Simulation summary

La2IrAu in P2_1/m
functional: r2SCAN
formation energy: -0.89 eV/atom

Nb2Ir2GaAs in P-4m2
functional: r2SCAN
formation energy: -0.70 eV/atom

Ba6MgIrZn in Immm, without spin polarization
functional: r2SCAN
formation energy: -0.09 eV/atom

Hg2SiTe4 in I-4
functional: r2SCAN
formation energy: -0.17 eV/atom